Sc4ZrAg5 intermetallic in #123; PET-OMAD-S (machine-learned potential); C44: 50.44 GPa; ν (Hill average): 0.358; polycrystalline longitudinal elastic wave velocity vl: 4.284 km s⁻¹; vt (polycrystal): 2.014 km s⁻¹; Debye temperature from elastic constants: 251.5 K
AgFeRh4Al2 intermetallic in #123; MACE-MPA-0 (machine-learned potential); C44: 97.15 GPa; ν (Hill average): 0.333; polycrystalline longitudinal elastic wave velocity vl: 5.517 km s⁻¹; vt (polycrystal): 2.760 km s⁻¹; Debye temperature from elastic constants: 379.9 K
AgCdPS4 in I-4; SevenNet-0 (machine-learned potential); C44: 10.84 GPa; ν (Hill average): 0.356; polycrystalline longitudinal elastic wave velocity vl: 3.050 km s⁻¹; vt (polycrystal): 1.441 km s⁻¹; Debye temperature from elastic constants: 164.9 K
CeRuSbO in #129; MACE-MPA-0 (machine-learned potential); C44: 64.11 GPa; ν (Hill average): 0.279; polycrystalline longitudinal elastic wave velocity vl: 4.481 km s⁻¹; vt (polycrystal): 2.483 km s⁻¹; Debye temperature from elastic constants: 310.0 K